Computed values

When ScAgHfS4 (Imma) is calculated with DFT (PBEsol) (remark: without LO-TO splitting), the highest phonon wavenumber at q = 0 (without LO–TO splitting) is 368 cm⁻¹.